DFT results

RbBr2Cl (R3m)
functional: DFT-HSE06
calculated E_gap: 3.25 eV

CuHgSeCl (Pbam)
functional: DFT-HSE06
calculated E_gap: 1.59 eV